First-principles data

HISS predicts that a monoclinic Ca$_2$InPt$_2$(010) slab (space group C2/c, monoclinic) (film thickness 8.5 Å) has an electronic density of states near the Fermi level (within about 0.2 eV) of 0.347 states/eV per atom.
r2SCAN+rVV10 gives the (100) surface of BaYNO (space group Pca21) (10.7 Å film) a surface energy σ of 0.99 J m⁻².